Relaxed structures from a DFT study of these cases:
- an N vacancy with added H near the interface of Al2SiO5 on GaN(0001)
- an N vacancy near the interface of Al2SiO5 on GaN(0001)

They can include metastable forms and reference structures, such as a clean host or a free molecule. Learned potentials proposed many of the starting structures, and made any amorphous part.

A periodic cell (Al30Ga75H5N74O76Si15, charge +2), relaxed in r2SCAN:
275
Lattice="11.4785 0 0 -0.4415 11.47 0 0.5053 -0.5656 23.5528" pbc="T T T"
N 2.712 4.063 0.004
N 10.447 7.805 0.028
N 3.614 0.939 0.061
N 0.505 1.682 0.053
N 8.071 5.588 0.117
N 7.322 8.623 0.061
N 9.451 10.876 0.058
N 4.991 6.357 0.211
Ga 8.507 0.72 0.522
Ga 5.411 1.506 0.538
Ga 10.709 3.021 0.636
Ga 7.58 3.755 0.595
Ga 9.897 6.017 0.648
Ga 5.889 9.833 0.575
Ga 2.858 10.569 0.603
Ga 2.277 2.242 0.68
Ga 4.5 4.546 0.677
Ga 1.45 5.366 0.672
Ga 3.613 7.595 0.734
Ga 0.798 8.214 0.696
Ga 9.044 9.086 0.72
Ga -0.249 11.359 0.696
Ga 6.779 6.895 0.768
N 8.517 0.689 2.485
N 5.438 1.456 2.499
N 7.627 3.755 2.539
N 5.886 9.884 2.532
N 2.331 2.222 2.597
N 10.72 2.997 2.57
N 4.53 4.513 2.609
N 1.457 5.296 2.611
N 9.863 6.049 2.579
N 0.608 8.338 2.621
N 9.007 9.102 2.627
N 2.8 10.626 2.557
N -0.289 11.383 2.611
N 6.775 6.83 2.67
N 3.657 7.587 2.662
Ga 6.758 0.193 3.185
Ga 3.675 0.939 3.202
Ga 0.566 1.71 3.237
Ga 8.946 2.473 3.183
Ga 5.865 3.235 3.2
Ga 2.774 4.003 3.247
Ga 11.172 4.769 3.24
Ga 8.094 5.528 3.233
Ga 4.991 6.298 3.246
Ga 7.214 8.627 3.247
Ga 4.125 9.379 3.24
Ga 9.409 10.904 3.226
Ga 1.908 7.065 3.303
Ga 10.324 7.826 3.257
Ga 1.049 10.122 3.253
N 6.757 0.185 5.136
N 8.96 2.467 5.128
N 5.868 3.236 5.141
N 3.662 0.938 5.153
N 0.572 1.7 5.178
N 2.773 3.994 5.183
N 11.175 4.762 5.171
N 8.088 5.528 5.168
N 4.985 6.297 5.18
N 1.901 7.064 5.225
N 10.305 7.832 5.192
N 7.199 8.61 5.181
N 4.112 9.367 5.18
N 1.028 10.127 5.193
N 9.407 10.893 5.164
Ga 0.134 -0.083 5.833
Ga 8.522 0.692 5.795
Ga 5.426 1.456 5.785
Ga 2.34 2.208 5.821
Ga 10.721 2.976 5.794
Ga 7.636 3.736 5.782
Ga 4.544 4.512 5.8
Ga 1.459 5.273 5.827
Ga 9.855 6.042 5.802
Ga 6.752 6.812 5.796
Ga 3.678 7.581 5.83
Ga 8.968 9.108 5.816
Ga 5.87 9.876 5.823
Ga 2.789 10.63 5.843
Ga 0.588 8.352 5.853
N 8.53 0.685 7.738
N 5.415 1.458 7.725
N 10.726 2.973 7.736
N 7.634 3.731 7.724
N 4.531 4.511 7.739
N 9.86 6.039 7.734
N 6.738 6.803 7.737
N 11.6 -0.096 7.792
N 2.333 2.199 7.78
N 1.459 5.277 7.761
N 3.672 7.574 7.766
N 0.596 8.362 7.797
N 8.963 9.093 7.76
N 5.857 9.865 7.768
N 2.78 10.616 7.799
Ga 6.752 0.194 8.347
Ga 8.079 5.532 8.316
Ga 3.674 0.923 8.411
Ga 0.551 1.694 8.395
Ga 8.966 2.47 8.374
Ga 5.855 3.244 8.357
Ga 2.776 4.001 8.39
Ga 11.174 4.754 8.364
Ga 4.972 6.287 8.401
Ga 1.916 7.062 8.405
Ga 10.304 7.823 8.378
Ga 7.191 8.583 8.385
Ga 9.382 10.867 8.423
Ga 4.098 9.333 8.458
Ga 1.022 10.141 8.481
N 8.091 5.541 10.238
N 6.747 0.214 10.265
N 8.971 2.482 10.331
N 5.843 3.259 10.297
N 2.754 3.998 10.35
N 11.178 4.743 10.309
N 4.956 6.264 10.35
N 1.918 7.053 10.337
N 10.333 7.803 10.312
N 7.177 8.565 10.328
N 3.674 0.916 10.374
N 0.528 1.683 10.358
N 4.091 9.302 10.422
N 9.339 10.847 10.394
N 1.012 10.168 10.491
Ga 7.621 3.785 10.849
Ga 8.475 0.702 10.947
Ga 5.446 1.459 10.911
Ga 2.314 2.197 10.865
Ga 1.443 5.292 10.937
Ga 9.846 6.031 10.852
Ga 6.735 6.77 10.882
Ga 0.604 8.323 10.948
Ga 5.876 9.882 10.912
Ga 11.513 -0.079 11.033
Ga 10.719 2.993 10.969
Ga 4.523 4.506 10.996
Ga 8.948 9.015 11.016
Ga 3.661 7.51 11.121
Ga 2.837 10.608 11.13
H 9.125 8.691 12.501
O 6.021 10.357 12.625
O 2.283 2.028 12.733
O 7.591 3.806 12.701
O 9.769 5.649 12.695
O 6.802 6.366 12.665
O 8.393 1.052 12.817
O 5.515 1.78 12.779
O 4.179 4.149 12.837
O 1.139 5.469 12.825
O 0.981 8.228 12.767
O 11.115 0.325 12.889
O 11.124 3.128 12.882
O 3.578 7.04 12.905
O 3.274 10.622 12.929
Al 7.167 2.23 13.399
Al 0.642 1.735 13.48
Al 3.926 2.223 13.504
Al 11.118 4.811 13.463
Al 8.167 5.421 13.49
Al 2.133 6.632 13.75
Al 9.54 0.145 13.858
O 8.174 10.052 14.027
Si 6.48 10.056 14.099
Al 6.316 7.044 14.247
Si 0.592 8.828 14.214
Si 4.273 4.751 14.369
Si 2.861 10.861 14.447
O 1.351 10.211 14.539
O 8.096 7.032 14.581
O 5.922 8.646 14.62
O 10.542 8.761 14.599
O 3.545 0.983 14.766
O 5.469 5.655 14.847
O 8.663 4.523 14.919
Al 8.845 8.589 14.856
O 4.257 3.216 15.003
O 2.818 5.292 14.985
O 0.866 1.616 15.126
O 7.26 2.317 15.077
O 1.237 7.539 15.076
O 6.546 -0.329 15.201
O 11.119 5.275 15.233
O 9.746 0.687 15.456
O 3.562 10.325 15.883
Si 9.687 4.835 16.046
Al 11.519 6.798 16.328
Al 3.869 2.115 16.394
Si 6.77 2.407 16.547
O 8.586 9.102 16.465
Al 1.119 1.159 16.719
Al 2.368 4.629 16.678
Al 5.213 10.988 16.664
O 5.452 1.416 16.803
O 9.673 6.226 16.947
Al 9.415 1.036 17.043
O 1.295 3.276 17.035
O 9.911 3.567 17.026
O 0.733 10.812 17.014
O 6.482 3.859 17.133
O 1.456 6.071 17.207
O 2.795 1.067 17.33
O 4.012 7.216 17.287
O 3.774 3.754 17.43
O 11.286 8.184 17.378
Al 2.652 10.735 17.431
O 7.82 1.622 17.589
O 6.707 6.745 17.75
O 6.516 10.062 17.796
Al 11.347 3.229 17.936
Si 8.113 9.602 17.866
O 11.106 1.394 17.983
Al 2.412 7.405 17.953
Si 0.39 9.528 17.963
O 9.334 -0.396 18.245
Al 8.415 6.755 18.221
O 2.019 9.139 18.156
O 4.228 10.812 18.246
Si 5.266 7.115 18.287
Al 5.28 3.988 18.377
O 8.422 8.406 18.912
O 4.809 5.644 19.161
Al 10.683 0.092 19.317
O 8.728 5.388 19.334
Al 5.441 10.105 19.276
O 11.18 10.146 19.262
Al 7.384 1.809 19.409
O 11.199 4.103 19.442
O 5.07 8.312 19.387
O 5.983 2.844 19.529
O 9.026 2.614 19.588
O 2.322 6.724 19.573
Si 9.573 4.153 19.799
O 7.125 0.105 19.991
Si 3.486 5.854 20.206
H 1.023 6.299 20.502
O 2.964 4.436 20.633
O 10.64 0.941 20.924
O 5.388 10.038 21.133
O 0.384 5.993 21.226
O 2.981 9.049 21.221
O 1.716 -0.377 21.317
O 9.479 7.283 21.335
O 0.366 8.571 21.344
O 8.082 9.863 21.349
O 7.518 2.043 21.361
O 1.359 2.661 21.351
O 9.906 3.9 21.439
O 6.292 4.467 21.424
O 6.43 7.46 21.415
O 4.588 2.226 21.521
Al 11.738 4.145 21.52
O 4.121 6.608 21.488
Al 4.623 8.442 21.492
Si 6.792 10.81 21.504
Al 9.315 2.149 21.553
Si 6.088 2.879 21.629
Al 3.113 3.116 21.719
Al 8.008 8.142 21.699
Al 0.815 1.011 21.762
Si 1.599 9.572 21.77
Si 10.974 7.33 21.851
Al 5.74 5.97 21.958
H 4.11 0.41 22.592
H 9.936 10.247 22.591
H 8.578 5.059 22.652
N 7.217 -0.324 23.27
N 9.458 1.947 23.434
N 6.297 2.744 23.482
N 11.724 4.234 23.459
N 4.646 8.709 23.485
N 1.574 9.502 23.55

A periodic cell (Al30Ga75H5N74O76Si15, charge +2), relaxed in r2SCAN:
275
Lattice="11.4785 0 0 -0.4415 11.47 0 0.5053 -0.5656 23.5528" pbc="T T T"
N 0.502 1.678 0.047
N 3.607 0.947 0.062
N 8.068 5.589 0.124
N 10.43 7.814 0.052
N 7.311 8.63 0.079
N 9.444 10.874 0.06
N 4.985 6.36 0.215
Ga 8.494 0.711 0.525
Ga 5.403 1.516 0.547
Ga 7.578 3.754 0.59
Ga 5.876 9.832 0.58
Ga 2.86 10.581 0.613
Ga 2.27 2.258 0.671
Ga 10.692 3.003 0.655
Ga 4.495 4.546 0.674
Ga 1.43 5.35 0.686
Ga 9.895 6.024 0.665
Ga 3.586 7.588 0.726
Ga 0.776 8.191 0.7
Ga 9.051 9.075 0.722
Ga -0.262 11.367 0.702
Ga 6.778 6.895 0.776
N 8.507 0.683 2.487
N 5.431 1.458 2.504
N 7.622 3.752 2.539
N 5.871 9.882 2.533
N 2.324 2.225 2.591
N 10.71 2.982 2.588
N 4.524 4.512 2.607
N 1.452 5.294 2.623
N 9.855 6.048 2.599
N 0.603 8.337 2.627
N 8.999 9.102 2.635
N 2.794 10.626 2.555
N -0.293 11.379 2.611
N 6.768 6.828 2.676
N 3.65 7.588 2.656
Ga 6.749 0.191 3.187
Ga 3.667 0.943 3.202
Ga 0.562 1.707 3.243
Ga 8.935 2.467 3.19
Ga 5.861 3.237 3.201
Ga 11.162 4.763 3.245
Ga 8.088 5.525 3.239
Ga 4.983 6.298 3.244
Ga 7.207 8.626 3.248
Ga 4.116 9.375 3.245
Ga 9.401 10.9 3.23
Ga 2.77 4.003 3.252
Ga 1.902 7.064 3.307
Ga 10.315 7.825 3.264
Ga 1.042 10.118 3.257
N 6.752 0.183 5.138
N 8.953 2.464 5.134
N 5.863 3.236 5.143
N 3.657 0.937 5.153
N 0.569 1.697 5.183
N 2.769 3.992 5.186
N 11.17 4.759 5.177
N 8.082 5.526 5.174
N 4.979 6.297 5.179
N 1.897 7.063 5.229
N 10.301 7.832 5.199
N 7.193 8.61 5.183
N 4.106 9.366 5.182
N 1.024 10.126 5.195
N 9.404 10.893 5.168
Ga 0.129 -0.085 5.838
Ga 8.517 0.689 5.799
Ga 5.421 1.455 5.785
Ga 2.336 2.207 5.825
Ga 10.716 2.973 5.796
Ga 7.631 3.735 5.787
Ga 4.541 4.512 5.802
Ga 1.454 5.271 5.828
Ga 9.851 6.04 5.805
Ga 6.746 6.811 5.797
Ga 3.673 7.578 5.833
Ga 8.963 9.107 5.819
Ga 5.864 9.875 5.825
Ga 2.784 10.63 5.845
Ga 0.584 8.351 5.857
N 8.528 0.683 7.741
N 5.413 1.458 7.725
N 10.724 2.971 7.739
N 7.632 3.731 7.728
N 4.529 4.511 7.741
N 9.858 6.039 7.737
N 6.736 6.802 7.737
N 11.597 -0.098 7.797
N 2.331 2.198 7.782
N 1.456 5.276 7.763
N 3.67 7.572 7.767
N 0.595 8.361 7.801
N 8.961 9.091 7.763
N 5.853 9.865 7.769
N 2.777 10.616 7.8
Ga 6.749 0.194 8.347
Ga 8.078 5.532 8.319
Ga 3.673 0.923 8.411
Ga 0.548 1.693 8.397
Ga 8.963 2.469 8.377
Ga 5.853 3.244 8.359
Ga 2.774 4.001 8.389
Ga 11.172 4.753 8.366
Ga 4.972 6.286 8.403
Ga 1.915 7.06 8.406
Ga 10.303 7.823 8.382
Ga 7.187 8.581 8.383
Ga 9.379 10.865 8.428
Ga 4.095 9.332 8.458
Ga 1.02 10.139 8.485
N 8.092 5.543 10.242
N 6.746 0.215 10.265
N 8.97 2.482 10.334
N 5.844 3.259 10.298
N 2.755 3.998 10.348
N 11.178 4.743 10.309
N 1.92 7.05 10.338
N 10.336 7.804 10.317
N 7.174 8.565 10.324
N 3.675 0.917 10.372
N 0.528 1.682 10.359
N 4.959 6.264 10.351
N 4.09 9.3 10.421
N 9.338 10.845 10.4
N 1.012 10.166 10.496
Ga 5.447 1.459 10.913
Ga 2.315 2.197 10.862
Ga 7.622 3.787 10.851
Ga 1.443 5.289 10.937
Ga 9.848 6.031 10.856
Ga 6.736 6.772 10.886
Ga 5.875 9.881 10.907
Ga 11.512 -0.079 11.036
Ga 8.473 0.702 10.951
Ga 10.718 2.992 10.969
Ga 4.524 4.506 10.993
Ga 0.609 8.32 10.953
Ga 8.943 9.011 11.018
Ga 3.664 7.509 11.122
Ga 2.839 10.609 11.125
H 9.091 8.66 12.498
O 6.02 10.36 12.617
O 2.287 2.034 12.729
O 7.595 3.816 12.703
O 9.779 5.655 12.701
O 6.813 6.381 12.671
O 8.395 1.06 12.82
O 5.519 1.788 12.78
O 4.182 4.155 12.834
O 1.144 5.465 12.826
O 1.011 8.212 12.773
O 11.119 0.331 12.888
O 11.124 3.129 12.88
O 3.585 7.036 12.906
O 3.287 10.636 12.918
Al 7.17 2.239 13.401
Al 0.647 1.74 13.474
Al 3.929 2.235 13.499
Al 11.124 4.809 13.467
Al 8.175 5.433 13.492
Al 2.127 6.644 13.738
Al 9.546 0.154 13.862
O 8.176 10.065 14.014
Si 6.486 10.066 14.09
Si 0.599 8.833 14.21
Al 6.329 7.054 14.258
Si 4.277 4.764 14.365
Si 2.874 10.87 14.435
O 10.541 8.814 14.543
O 1.371 10.209 14.527
O 8.11 7.044 14.59
O 5.932 8.657 14.621
O 3.551 0.991 14.761
O 5.477 5.661 14.845
Al 8.856 8.607 14.843
O 8.667 4.536 14.919
O 4.258 3.228 15
O 2.823 5.303 14.985
O 0.878 1.628 15.119
O 7.262 2.332 15.08
O 1.223 7.536 15.082
O 6.551 -0.314 15.187
O 11.136 5.254 15.246
O 9.752 0.698 15.458
O 3.576 10.333 15.87
Si 9.698 4.807 16.048
Al 3.875 2.121 16.386
Al 11.536 6.771 16.356
O 8.617 9.133 16.45
Si 6.768 2.41 16.549
Al 1.122 1.171 16.711
Al 2.378 4.62 16.672
Al 5.226 10.987 16.651
O 5.453 1.416 16.799
Al 9.428 1.089 17.039
O 1.294 3.285 17.029
O 9.908 3.498 16.982
O 9.712 6.183 16.979
O 0.738 10.822 16.984
O 6.485 3.859 17.146
O 1.511 6.084 17.221
O 4.102 7.292 17.233
O 2.799 1.077 17.325
O 11.281 8.198 17.341
O 3.781 3.755 17.428
Al 2.658 10.752 17.406
O 7.812 1.617 17.589
O 6.758 6.773 17.751
O 6.53 10.06 17.781
Al 11.344 3.231 17.933
Al 2.489 7.44 17.863
Si 0.394 9.536 17.928
Si 8.137 9.616 17.854
O 11.127 1.396 17.982
O 2.029 9.151 18.114
O 9.341 -0.374 18.245
Al 8.455 6.753 18.249
O 4.232 10.804 18.235
Si 5.314 7.139 18.276
Al 5.282 3.989 18.386
O 8.464 8.422 18.898
O 4.843 5.668 19.127
O 11.216 10.16 19.243
Al 10.699 0.097 19.303
Al 5.463 10.13 19.264
Al 7.382 1.797 19.405
O 11.164 4.111 19.405
O 8.702 5.369 19.352
O 5.109 8.326 19.41
O 5.982 2.836 19.543
O 2.511 6.931 19.541
O 9.017 2.598 19.594
Si 9.572 4.145 19.814
O 7.08 0.087 19.979
Si 3.509 5.873 20.17
H 2.592 8.205 20.445
O 3.021 4.432 20.531
O 10.661 0.928 20.92
O 2.872 8.909 21.12
O 5.313 10.066 21.144
O 1.753 -0.37 21.322
O 8.021 9.861 21.345
O 7.506 1.999 21.363
O 1.353 2.705 21.364
O 9.895 3.865 21.448
O 6.31 4.455 21.421
O 0.337 5.933 21.353
O 9.467 7.283 21.36
O 6.433 7.46 21.441
O 0.306 8.571 21.364
O 4.57 2.233 21.522
O 4.141 6.599 21.48
Al 4.736 8.4 21.486
Si 6.744 10.82 21.515
Al 9.316 2.13 21.551
Si 6.082 2.865 21.612
Al 11.712 4.214 21.59
Al 3.105 3.159 21.689
Al 8.022 8.145 21.726
Al 0.83 1.041 21.753
Si 10.991 7.222 21.835
Si 1.487 9.575 21.803
Al 5.752 5.946 21.969
H 4.111 0.434 22.595
H 9.935 10.24 22.593
H 8.59 5.066 22.659
N 7.191 -0.328 23.278
N 9.446 1.93 23.437
N 6.291 2.744 23.476
N 3.212 3.515 23.54
N 11.701 4.2 23.531
N 4.622 8.709 23.454
N 1.583 9.499 23.543

A periodic cell (Al30Ga75H5N74O76Si15, charge +2), relaxed in r2SCAN:
275
Lattice="11.4785 0 0 -0.4415 11.47 0 0.5053 -0.5656 23.5528" pbc="T T T"
N 0.505 1.687 0.042
N 5.792 3.301 0.017
N 11.194 4.759 -0.002
N 1.062 10.062 0.002
N 3.608 0.939 0.073
N 8.068 5.58 0.142
N 10.424 7.808 0.051
N 7.309 8.617 0.073
N 9.441 10.874 0.061
N 4.992 6.353 0.232
Ga 8.496 0.703 0.529
Ga 5.404 1.476 0.582
Ga 7.607 3.75 0.635
Ga 5.878 9.816 0.586
Ga 2.84 10.559 0.609
Ga 2.266 2.245 0.684
Ga 10.692 2.996 0.666
Ga 4.491 4.563 0.726
Ga 1.432 5.39 0.689
Ga 9.895 6.031 0.676
Ga 0.754 8.219 0.702
Ga 9.048 9.073 0.714
Ga -0.255 11.356 0.687
Ga 6.782 6.894 0.788
Ga 3.591 7.579 0.751
N 8.506 0.682 2.494
N 5.431 1.45 2.527
N 5.875 9.879 2.542
N 2.325 2.226 2.597
N 10.709 2.979 2.596
N 7.626 3.75 2.569
N 4.522 4.512 2.64
N 1.452 5.291 2.627
N 9.854 6.047 2.61
N 0.601 8.335 2.635
N 8.998 9.101 2.632
N 2.793 10.624 2.564
N -0.294 11.382 2.607
N 6.769 6.826 2.689
N 3.649 7.582 2.676
Ga 6.754 0.182 3.201
Ga 3.663 0.935 3.214
Ga 0.56 1.702 3.248
Ga 8.939 2.459 3.207
Ga 5.861 3.231 3.22
Ga 11.163 4.761 3.25
Ga 9.404 10.898 3.228
Ga 2.762 4.003 3.268
Ga 8.09 5.527 3.256
Ga 4.986 6.302 3.268
Ga 1.897 7.063 3.315
Ga 10.313 7.827 3.269
Ga 7.21 8.626 3.256
Ga 4.116 9.377 3.25
Ga 1.039 10.119 3.258
N 6.752 0.181 5.149
N 8.953 2.462 5.147
N 3.654 0.937 5.162
N 0.569 1.697 5.187
N 5.862 3.235 5.157
N 2.766 3.991 5.199
N 11.169 4.758 5.182
N 8.08 5.526 5.188
N 4.979 6.297 5.197
N 1.894 7.063 5.237
N 10.299 7.833 5.204
N 7.193 8.61 5.191
N 4.105 9.367 5.189
N 1.022 10.127 5.199
N 9.403 10.892 5.169
Ga 0.128 -0.086 5.841
Ga 8.518 0.686 5.807
Ga 5.419 1.453 5.794
Ga 2.334 2.205 5.835
Ga 10.718 2.973 5.802
Ga 7.63 3.734 5.797
Ga 4.538 4.511 5.813
Ga 1.451 5.272 5.837
Ga 9.851 6.042 5.811
Ga 6.747 6.813 5.809
Ga 3.67 7.581 5.84
Ga 8.962 9.108 5.824
Ga 5.863 9.873 5.833
Ga 0.582 8.353 5.861
Ga 2.781 10.629 5.851
N 8.526 0.683 7.748
N 5.409 1.458 7.732
N 10.723 2.972 7.743
N 7.629 3.732 7.736
N 4.526 4.512 7.749
N 9.857 6.04 7.742
N 6.733 6.805 7.746
N 11.595 -0.096 7.799
N 2.328 2.199 7.79
N 1.454 5.277 7.769
N 3.667 7.575 7.774
N 0.592 8.365 7.804
N 8.958 9.093 7.767
N 5.85 9.866 7.776
N 2.775 10.618 7.806
Ga 8.075 5.534 8.322
Ga 6.746 0.195 8.352
Ga 3.67 0.924 8.419
Ga 0.546 1.694 8.402
Ga 8.963 2.469 8.379
Ga 5.85 3.244 8.365
Ga 2.771 4.002 8.396
Ga 11.169 4.754 8.369
Ga 4.968 6.288 8.408
Ga 1.911 7.063 8.409
Ga 10.301 7.825 8.384
Ga 7.185 8.585 8.391
Ga 9.379 10.865 8.432
Ga 4.092 9.334 8.465
Ga 1.018 10.143 8.488
N 8.088 5.546 10.243
N 6.743 0.218 10.269
N 8.969 2.484 10.332
N 5.839 3.259 10.302
N 11.174 4.744 10.311
N 1.915 7.055 10.338
N 10.332 7.807 10.317
N 7.171 8.569 10.332
N 3.671 0.919 10.38
N 0.525 1.685 10.364
N 2.751 4.001 10.354
N 4.955 6.266 10.355
N 4.086 9.304 10.427
N 9.339 10.846 10.402
N 1.01 10.172 10.498
Ga 7.619 3.788 10.846
Ga 8.475 0.703 10.945
Ga 5.441 1.46 10.921
Ga 2.311 2.2 10.87
Ga 1.438 5.294 10.935
Ga 9.845 6.034 10.852
Ga 6.732 6.775 10.887
Ga 0.604 8.326 10.949
Ga 5.871 9.886 10.915
Ga 11.512 -0.075 11.042
Ga 10.715 2.994 10.972
Ga 4.521 4.508 10.996
Ga 8.942 9.015 11.021
Ga 3.659 7.512 11.121
Ga 2.835 10.612 11.134
H 9.093 8.669 12.501
O 6.003 10.38 12.622
O 2.28 2.04 12.737
O 7.591 3.814 12.696
O 9.769 5.658 12.693
O 6.799 6.374 12.671
O 8.403 1.056 12.808
O 5.511 1.794 12.789
O 4.178 4.151 12.839
O 1.128 5.483 12.818
O 1.005 8.237 12.768
O 11.123 0.335 12.896
O 11.119 3.134 12.882
O 3.572 7.036 12.901
O 3.281 10.641 12.929
Al 7.175 2.233 13.383
Al 0.642 1.748 13.487
Al 3.92 2.249 13.51
Al 11.115 4.816 13.459
Al 8.167 5.434 13.482
Al 2.102 6.674 13.726
Al 9.543 0.148 13.861
O 8.158 10.066 14.012
Si 6.469 10.067 14.092
Si 0.581 8.862 14.203
Al 6.324 7.053 14.257
Si 4.253 4.784 14.359
Si 2.865 10.88 14.444
O 10.522 8.849 14.532
O 1.354 10.236 14.527
O 8.105 7.051 14.58
O 5.913 8.654 14.607
O 3.542 1.003 14.769
O 5.455 5.673 14.844
Al 8.842 8.616 14.846
O 8.648 4.538 14.909
O 4.21 3.254 15.023
O 2.799 5.326 14.965
O 0.879 1.671 15.137
O 7.313 2.266 15.057
O 1.196 7.562 15.067
O 6.539 -0.328 15.202
O 11.118 5.265 15.229
O 9.778 0.668 15.462
O 3.56 10.345 15.881
Si 9.683 4.819 16.032
Al 11.511 6.797 16.338
Al 3.857 2.121 16.392
Si 6.782 2.399 16.51
O 8.59 9.132 16.454
Al 2.351 4.655 16.64
Al 1.104 1.151 16.715
Al 5.214 10.999 16.666
O 5.446 1.431 16.769
Al 9.411 1.059 17.035
O 9.891 3.514 16.968
O 6.5 3.895 16.982
O 9.699 6.196 16.96
O 0.736 10.82 16.995
O 1.298 3.316 17.068
O 1.48 6.111 17.168
O 4.088 7.281 17.199
O 2.783 1.089 17.343
O 11.243 8.216 17.331
Al 2.648 10.748 17.425
O 3.753 3.805 17.484
O 7.809 1.623 17.577
O 6.769 6.797 17.667
O 6.519 10.073 17.797
Al 11.316 3.234 17.915
Al 2.481 7.434 17.868
Si 0.386 9.529 17.941
Si 8.12 9.614 17.863
O 11.111 1.398 17.975
O 2.018 9.139 18.11
Al 8.451 6.761 18.226
Si 5.332 7.174 18.209
O 4.225 10.823 18.246
O 9.333 -0.381 18.25
Al 5.368 4.044 18.27
O 8.443 8.417 18.904
O 4.932 5.687 19.086
O 11.204 10.163 19.246
Al 10.69 0.099 19.311
O 8.68 5.366 19.329
Al 5.44 10.116 19.279
Al 7.334 1.819 19.401
O 5.955 2.847 19.367
H 2.971 3.842 19.448
O 11.142 4.097 19.401
O 2.461 6.734 19.449
O 5.108 8.316 19.36
O 8.986 2.598 19.608
Si 9.55 4.145 19.807
O 7.093 0.108 20.005
Si 3.591 5.897 20.076
O 3.156 4.288 20.31
O 10.666 0.958 20.917
O 5.354 10.031 21.141
O 2.96 8.984 21.236
O 1.737 -0.38 21.329
O 7.482 2.037 21.384
O 1.399 2.732 21.352
O 9.872 3.872 21.45
O 6.287 4.424 21.444
O 0.338 5.917 21.365
O 9.466 7.27 21.362
O 6.389 7.453 21.441
O 0.318 8.572 21.377
O 8.044 9.848 21.354
Al 9.301 2.133 21.548
O 4.628 2.238 21.531
O 4.102 6.457 21.485
Al 4.612 8.425 21.518
Si 6.76 10.799 21.514
Al 11.669 4.216 21.634
Al 0.842 1.033 21.746
Al 3.141 3.103 21.741
Al 8.002 8.124 21.71
Si 6.114 2.865 21.798
Si 11.003 7.232 21.825
Si 1.572 9.538 21.764
Al 5.753 5.936 21.982
H 4.113 0.394 22.604
H 9.937 10.232 22.595
H 8.594 5.053 22.677
N 7.196 -0.335 23.282
N 9.442 1.928 23.44
N 3.223 3.534 23.542
N 4.628 8.69 23.496
